Compound & Space group & System & Functional & Remark & Result \\
\hline
encounter complex of Co(CH$_{2}$CHCH$_{2}$)(CO)$_{2}$ and Si$_{2}$H$_{6}$ en route to the oxidative-addition product Co(CH$_{2}$CHCH$_{2}$)(SiH$_{3}$)$_{2}$(CO)$_{2}$ in the gas phase & - & singlet state & PBE0-D3(BJ)//ωB97X-D3(BJ) & not checked against measurements & ΔH(298 K) relative to separated reactants -36.2 kJ/mol \\
bare Si(100) in the p(2×2) buckled-dimer reconstruction & - & C atom (bonded to O, and to Si of the surface) of intact adsorbed CO, areal coverage of 0.85 per square nanometer & HSE06 ΔSCF on r²SCAN+rVV10 geometries & not checked against measurements; less sure, as electrons probably drifted into a level that the hole pulls down & chemical shift ΔE$_{b}$ of the carbon 1s binding energy relative to carbon bonded to oxygen in CO vapour -4.15 eV \\
α-quartz SiO2 & P3221 & Fe on Si's site, charge +1, spin 3/2, about C2 symmetry, nucleus: Fe with 4 O at 1.69 Å, part of the defect and with the most spin & HSE06 hybrid DFT & transition-metal guests' couplings missed their lab check; the orbital term is left out, and may be large & isotropic hyperfine constant a of iron-57 -13.7 MHz; ⁵⁷Fe dipolar hyperfine parameter A$_{dip}$ (A∥ = A$_{iso}$ + 2A_dip) -3.68 MHz \\
amorphous In-Ga oxide (In:Ga = 2:1) & - & O atom (neighbours In at 2.08 Å (which has 4 O), In at 2.09 Å (6 O), Ga at 2.21 Å (6 O), In at 2.60 Å (7 O); 3.53 Å from the defect) at an O vacancy (charge +1; the missing O was bonded to 2 In and 2 Ga; nearest metals In at 1.8 Å, Ga at 2.0 Å, In at 2.3 Å, Ga at 2.8 Å and Ga at 3.4 Å) & LAK on r²SCAN geometries & a learned potential made the glass; it may ionize in a larger cell; this form is never the stable one in HSE06 & N$_{s}$↑ − N$_{s}$↓ in the atom's PAW sphere 0.002 electrons; α minus β p-electron population in the atom's PAW sphere 0.043 electrons \\
reaction Ir(acac)(CO)2(g) → Ir(s) + 3/2 C2H4(g) + 4 CO(g) + 1/2 H2(g) & - & acac: acetylacetonate & optB88-vdW//rev-vdW-DF2 & this method missed its lab check, putting depositions too far uphill & ΔE$_{elec}$ of reaction 4.69 eV; reaction Gibbs energy at 200 °C with all gaseous species at partial pressures of 1 bar 0.62 eV; reaction Gibbs energy at 300 °C with all gaseous species at partial pressures of 1 bar -0.13 eV; reaction Gibbs energy at 400 °C with all gaseous species at partial pressures of 1 bar -0.87 eV \\
reaction Mo(CH2CHCH2)Cp(CO)2* → Mo(CH2CHCH2)Cp(CO)* + CO* on Mo(110) precovered with 1.7 (Cp) per nm² & - & slab area 1.75 × 10⁻¹⁴ cm² per cell & RPBE//rev-vdW-DF2 & - & saddle-point energy with respect to the gaseous reactant -1.25 eV; transition-state energy relative to that on the clean surface, both referenced to the gas phase 0.68 eV \\
a-InGaZnO$_{4}$ (low density, 5.53 g/cc) & - & O atom (bonded to 1 In, 1 Ga and 1 Zn at 1.83 to 2.16 Å), defect-free, melt-quenched sample 7 & HSE06 on r²SCAN geometries & such values missed their lab check; a learned potential made the glass & ¹⁷O NMR quadrupolar coupling parameter C_Q 4.16 MHz \\
trigonal Cu$_{2}$Al$_{3}$ & P$\bar{3}$m1 & point defect $\mathrm{Al_{Cu}}$ & RPBE + dilute-defect thermodynamics & not checked against measurements & Arrhenius formation energy at 300 °C at exact stoichiometry 1.20 eV; Arrhenius formation energy at 300 °C in Al-rich material (0.2 at.% excess Al) 1.18 eV; Arrhenius formation energy at 300 °C in Cu-rich material (0.2 at.% excess Cu) 1.22 eV \\
gas-phase cleavage of the parent ion MnO(OH)$_{2}$⁺ into the fragment ion Mn(OH)$_{2}$⁺ and atomic O & - & - & ωB97M-V//ωB97X-D3(BJ) & not checked against measurements; unsure, as CCSD(T) disagrees; a ground state's spin is unsure; spin-contaminated & reaction energy for dissociation at 0 K 2.14 eV \\
the gas-phase ion-pair formation e⁻ + SnMe2(CF3) → SnMe(CF3)⁻ + CH3⁺ + e⁻ & - & - & r²SCAN-D4//ωB97X-D3(BJ) & not checked against measurements & 0 K thermochemical threshold energy 10.12 eV \\
Cu$_{2}$O(100) with a bridging OH density of 5.6 nm⁻², as a model of the native oxide on Cu & - & reaction RuCp2 → C10H9Ru* + H* (by C-H scission; RuCp2 = bis(cyclopentadienyl)ruthenium), 1.43 nm² of surface per supercell & HSE06-D3(BJ)//r²SCAN+rVV10 & r2SCAN+rVV10 missed its lab check on barriers; a higher saddle may lie on the way & activation barrier from the adsorbed state 1.92 eV; E$_{TS}$ relative to the separated reactants 0.98 eV \\
free-standing (001) slab of monoclinic (P21/c) HfO$_{2}$ with 6 cation layers & - & H$_{2}$O adsorbed on both faces, 3 per 26 Å² on each & r²SCAN+rVV10 & not checked against measurements & interlayer relaxation between cation layers 1 and 2 relative to the bulk (numbered from the surface, averaged over both faces) 0.8 %; interlayer relaxation between cation layers 2 and 3 relative to the bulk (numbered from the surface, averaged over both faces) 0.1 %; interlayer relaxation between cation layers 3 and 4 relative to the bulk (numbered from the surface, averaged over both faces) 0.2 % \\
the gas-phase dissociative ionization e⁻ + ZrCl(OH) → ZrCl + OH⁺ + 2 e⁻ & - & - & r²SCAN-D4//ωB97X-D3(BJ) & not checked against measurements; a ground state's spin is unsure & 0 K thermochemical threshold energy 18.50 eV \\
bixbyite indium(III) oxide & - & point defect $\mathrm{Ca_{In}}$, In(C2) site, q = -1, without phonon-carrier scattering & PBEsol (partly with r²SCAN force constants) + T-matrix and Boltzmann transport & the same calculation in r2SCAN missed its lab check on dopants that give free carriers; the defect's scattering is probably a little low & critical defect density n$_{c}$ for a 10% loss of lattice thermal conductivity (LTC) at 300 K 2.7e+20 per cm³ \\
the gas-phase oxidative addition Rh(CH2CHCH2)(CO) + H2O → RhH(CH2CHCH2)(OH)(CO) & - & - & transition-state theory with Eckart tunneling on PBE0-D3(BJ)//ωB97X-D3(BJ) & the same calculation in ωB97M-V missed its lab check on rates; may be far slower at low pressure & base-10 logarithm of the limiting high-pressure rate constant k$_{∞}$ in cm³ molecule⁻¹ s⁻¹ at 100 °C -20.7; base-10 logarithm of the limiting high-pressure rate constant k$_{∞}$ in cm³ molecule⁻¹ s⁻¹ at 200 °C -19.2; base-10 logarithm of the limiting high-pressure rate constant k$_{∞}$ in cm³ molecule⁻¹ s⁻¹ at 300 °C -18.2; base-10 logarithm of the limiting high-pressure rate constant k$_{∞}$ in cm³ molecule⁻¹ s⁻¹ at 400 °C -17.5 \\
β-nickel monoaluminide & - & point defect $\mathrm{Ir_{Ni}}$ & r2SCAN meta-GGA & not checked against measurements & principal value of the isotropic elastic dipole tensor, P (positive = expansive) 4.9 eV \\
wurtzite AlN with In on 33.3% of the cation sites & - & (0001) film at -1% biaxial strain, one quasi-random Al32In16N48 cell, uniform polarization reversal through the layered hexagonal structure & DFT-LDA & not checked against measurements & switching barrier E$_{b}$ 584.1 meV per formula unit; energy of the polarization-reversed state with respect to the starting state, for a fixed dopant arrangement -0.2 meV per formula unit; switched charge density along c divided by two (P$_{s}$) 132.5 μC cm⁻² \\
gas-phase dissociation InH2(NHMe)⁻ → InH(NHMe)⁻ + H & - & - & ωB97M-V//ωB97X-D3(BJ) & not checked against measurements & reaction energy for dissociation at 0 K 1.84 eV \\
WZ AlN(0001) between (0001)-oriented ruthenium plates with no voltage across them & - & 6 cation planes thick, hcp Ru strained to fit the film, abrupt single-domain model & RPBE on r²SCAN+rVV10 geometries & the same calculation in HSE06 missed its lab check; the film is so thin that its interfaces distort its middle; sensitive to the k-mesh & Schottky barrier for electrons Φ$_{Bn}$ (P away from the contact) 2.62 eV; electron injection barrier at the electrode to which the polarization points 2.80 eV; Schottky barrier for holes Φ$_{Bp}$ (P away from the contact) 1.72 eV; hole SBH at the interface on the head side of the polarization vector 1.55 eV \\
gaseous Ti(OMe)4 & - & name: tetramethoxotitanium & r²SCAN-D4//ωB97X-D3(BJ) & not checked against measurements & vertical ionization energy 8.82 eV; ionization energy (adiabatic) 8.56 eV; adiabatic electron affinity EA_ad 0.04 eV; vertical detachment energy of the anion 0.73 eV \\
isolated Mo adatom on Ru(0001) with 25% Ir in the top layer & - & - & GGA-PBEsol & the same calculation in r2SCAN+rVV10 missed its lab check on metal adatoms; the added element's arrangement is assumed & atomic adsorption energy with respect to the isolated atom (negative means binding) -6.004 eV \\
4H-silicon carbide & - & $\mathrm{v_{C}}$-$\mathrm{Ti_{Si}}$ complex, 4H polytype, charge -1, spin 1/2, on the hexagonal site of C and the quasi-cubic site of Si, about Cs symmetry, nucleus: Si with 3 C at 1.89 to 1.92 Å, 2.75 Å from the atom with the most spin, mean of 2 alike & DD-PBE0 on HSE06 geometries & - & Voronoi spin population of the atom 0.156 electrons \\
Y–Lu pair (neutral atoms, isolated) & - & spin treatment: unrestricted, state: lowest found & scalar-relativistic PBE0 & unlike r2SCAN's & net number of unpaired spins at a separation of 1.2 Å 4; net number of unpaired spins at a separation of 1.8 Å 0.00; net number of unpaired spins at a separation of 2.2 Å 0.00 \\
SiI_ads + H_ads -> HI_ads + Si_ads on NbSi$_{2}$(10$\bar{1}$2) (Si-terminated) & - & - & harmonic transition-state theory on optB88-vdW//rev-vdW-DF2 & the same calculation in rev-vdW-DF2 missed its lab check on barriers; a pose with a barely broken bond is lower; the saddle is mainly another motion than the bond's breaking & lg(k$_{f}$/s⁻¹) at 200 °C, site-normalised, unit coverages -6.6; lg(k$_{f}$/s⁻¹) at 300 °C, site-normalised, unit coverages -3.0; lg(k$_{f}$/s⁻¹) at 400 °C, site-normalised, unit coverages -0.4 \\
aqueous complexation reaction [Ru(NH$_{3}$)$_{2}$(H$_{2}$O)$_{4}$]2+ + NH$_{3}$ = [Ru(NH$_{3}$)$_{3}$(H$_{2}$O)$_{3}$]2+ + H$_{2}$O & - & - & r²SCAN-D4/SMD//B3LYP-D4 with 12 explicit outer waters & the same calculation in ωB97M-V/SMD missed its lab check; the method's mean absolute error on like measurements is 1.9 log units & decadic logarithm of the complexation constant at 25 °C 6.6 \\
pristine Rh(111) & - & C atom (in C2H5S; bonded to 3 H and C) of reacted EtSH (split into C2H5S (on Rh) and H (on Rh)), areal coverage of 1.01 per square nanometer & r²SCAN+rVV10 & other products may be lower & bonded C–H distance 1.09 Å; carbon–carbon bond length 1.51 Å; vertical distance above the highest heavy atom of the adsorbate-free surface 3.6 Å \\
amorphous In-Zn-O with In:Zn = 1:3 & - & Zn atom (bonded to 4 O; 3.68 Å from the defect) at an O vacancy holding one H (charge +1; as H on metal; the missing O was bonded to 1 In and 3 Zn; nearest metals Zn at 1.7 Å, In at 2.1 Å, Zn at 2.2 Å, Zn at 2.5 Å and Zn at 3.1 Å) & r2SCAN meta-GGA & such values missed their lab check; a learned potential made the glass & ⁶⁷Zn NMR quadrupolar coupling parameter C_Q -14.1 MHz; η (EFG) 0.61 \\
intermediate of the gas-phase ligand exchange Ir(CH2CHCHCH2)Cp + AlH3 → IrH(CH2CHCHCH2) + AlH2Cp & - & on the singlet surface, new bonds made with the old ones still present & ωB97X-D3(BJ) & - & entropy minus the summed entropies of the isolated reactants, all at 1 bar and 298 K -157.6 J/(mol K); length of the additional Ir-Al bond between the two reactants 2.39 Å; Mayer bond order of the additional Ir–Al bond between the two reactants 0.60; length of the additional Ir-H bond between the two reactants 1.72 Å; Mayer bond order of the additional Ir–H bond between the two reactants 0.46; sum of Hirshfeld charges on the atoms of the first reactant -0.10 e \\
monoclinic (P21/c) Hf0.5Zr0.5O2 with Ca on 3.12% of the cation sites and compensating vacancies on 1.56% of the O sites & - & clamped to the polar phase's (001) plane at +1% biaxial strain, in its own lowest orientation, one quasi-random Zr16Hf15CaO63 cell & r²SCAN+rVV10 & - & effective number of nearest neighbors of O 3.4; mean interatomic distance from O to its bonded neighbors 2.141 Å \\
Pt(111) with a terrace F coverage of 0.9 nm⁻² & - & etch step *PtF3 + *F → PtF4(g) (the Pt is an adatom, and takes F from the terrace), periodic surface cell, 1.07 nm² in area & rev-vdW-DF2//r²SCAN+rVV10 & not checked against measurements; its electronic state is in doubt & E$_{a}$ 0.62 eV; reverse barrier height referenced to the adsorbed products 0.68 eV \\
gaseous HfCl(OH)2 & - & name: chlorodihydroxohafnium & ωB97M-V//ωB97X-D3(BJ) & not checked against measurements & vertical ionization energy 7.10 eV; ionization energy (adiabatic) 6.86 eV; EA_vert 0.58 eV; adiabatic electron affinity EA_ad 0.74 eV; vertical detachment energy of the anion 1.27 eV \\
amorphous Al$_{2}$O$_{3}$ surface bearing 7.2 OH groups per nm² & - & MoF6 adsorbed on a full inhibitor layer of bis(dimethylamino)dimethylsilane (bound by SiMe2(NMe2)2 + H* → SiC4H12N* + C2H7N; 1.8 per nm²), less one molecule per cell,, 1.11 nm² of surface per supercell & optB88-vdW//r²SCAN+rVV10 & not checked against measurements; includes a rearrangement of the surface; one patch of a glass that a learned potential made; the slab has a lower form & E$_{ads}$ of the molecule (negative = bound) -1.10 eV \\